Task: estimate the r2SCAN+U result for lithium manganese dioxide (LiMnO2) [I41/amd].
Answer: calculated bandgap energy 0.00 eV

Task: estimate the DFT (r2SCAN) result for hafnium osmium arsenide (HfOsAs) [P-62m].
Answer: enthalpy of formation -0.62 eV/atom

Q: What does DFT (PBE) give for NaSb(BF4)F3 [P1]?
A: The magnetic moment is 0.00 μB/atom.

Q: What does DFT (r2SCAN) give for lithium manganese rhenium oxide (LiMn2ReO6) [R3]?
A: The magnetic moment is 0.00 μB/atom.

Q: What does DFT (r2SCAN) give for cesium lithium chloride (CsLi3Cl4) [P-62c]?
A: The volume is 29.6 Å³/atom.

Q: What does DFT (r2SCAN) give for Sc3BN [Cmcm]?
A: The magnetic moment is 0.07 μB/atom.

Q: What does DFT (r2SCAN) give for Lu2NbO5(OH) [P1]?
A: The enthalpy of formation is -3.16 eV/atom.

Task: estimate the DFT (PBE) result for zirconium carbide (ZrC6) [Im-3m].
Answer: volume 7.3 Å³/atom